The (001) surface of Ca2RhN2 (space group I4/mmm) (6.1 Å film) was studied in DFT-LDA, where its vacuum work function equals 2.85 eV. The (100) surface of NpPd2Ge2 (space group I4/mmm) (8.2 Å film) was studied in r²SCAN, where its net magnetic moment μ equals 0.87 μB/atom. Within HSE12s, a neutral Ti antisite on the Hf site (Ti_Hf) (site 2 of 2) in ordered Hf0.75Ti0.25N (space group P4/mmm) (periodic cell with 32 atoms) is found to have a DOS near EF (about ±0.4 eV) of 0.327 states/eV per atom. As-site Si (Si_As) (site 1 of 6) in Ga5In2PAs6 (space group Cm) (on 1 of 18 sublattice sites) was studied in optPBE-vdW (remark: doubtful: it includes the strain energy of another functional's geometry), where its energy of substitution equals 1.15 eV. V2AlF9 (space group P-3m1) was studied in HSE (remark: doubtful), where its calculated largest eigenvalue gap in the neighborhood of the Fermi level equals 2.920 eV. Within HSE, the (110) face of AgTeF6 (space group Fm-3m) (9.1 Å slab) (remark: doubtful: it includes the strain energy of another functional's geometry) is found to have a surface energy σ of 0.13 J/m^2. The (010) surface of TaMoN (space group Cm) (7.3 Å film) was studied in optB88-vdW (remark: doubtful: it includes the strain energy of another functional's geometry), where its surface energy σ equals 2.89 J/m^2. Within HSE12s, Au3Cu (space group I4/mmm) is found to have a calculated E_gap of 0.00 eV. In the lab, Au3Cu (ordered L1_2, Pm-3m) shows a band gap of 0 eV (metallic, no gap). Fe-site Co (Co_Fe) (next to 4 Fe and 8 Ni) in Ni2PtFe6Mn (space group P4mm) (dopant: Co, 8.33%) was studied in r²SCAN, where its DOS near EF (about ±0.4 eV) equals 0.757 states/eV per atom, its degree of spin polarisation around EF equals -61.01 %, its total spin magnetic moment of the cell equals 44.97 μB and its largest on-site spin moment equals 3.563 μB. Within GGA-PBEsol, Sr2SbSnAs (space group P-1) is found to have a calculated largest eigenvalue gap in the neighborhood of the Fermi level of 0.280 eV and a calculated energy separation between the highest filled and lowest empty states of 0.280 eV. Within GGA-PBEsol, a substitutional Gd dopant (Gd_Ru) in hcp ruthenium (space group P6_3/mmc) (on 1 of 36 sublattice sites) is found to have a DOS near EF (about ±0.4 eV) of 0.855 states/eV per atom, a degree of spin polarisation around EF of -0.20 %, a total spin magnetic moment of the cell of 6.877 μB and a largest on-site spin moment of 6.884 μB. stannite Cu2ZnSiTe4 (space group I-42m) was studied in vdW-DF, where its calculated largest eigenvalue gap in the neighborhood of the Fermi level equals 0.329 eV and its calculated energy separation between the highest filled and lowest empty states equals 0.329 eV. In experiments on it, the band gap is 1.47 eV (stannite, 300 K, direct). magnesium metagermanate (space group P2_1/m) was studied in rev-vdW-DF2, where its hole eff. mass (directional harmonic avg.) equals 3.681 m_e. Within r2SCAN+SOC, the (110) face of BiRuSc2 (space group P4/mmm) (9.2 Å slab) is found to have a vacuum work function of 4.00 eV. Within GGA-PBEsol, the (100) face of Zr2Sb (space group I4/mmm) (8.2 Å slab) is found to have a vacuum work function of 3.77 eV. Within HSE, ordered Sn2Cd0.5Hg0.5SeTe2 (space group C2) is found to have a calculated E_gap of 0.00 eV.